DFT results

When a recoiling P atom in InP [F-43m] (bonded to 4 In, 144-atom cell at 0 K, kicked along [0.75 0.4 1], 54° from pointing at a bonded neighbour, on a line that passes 1.4 Å from the P atom 3.9 Å ahead, one trajectory after a recoil of 10.9 eV) is calculated with DFT (r2SCAN) (remark: not checked against measurements), the stored defect energy after relaxation is 3.16 eV.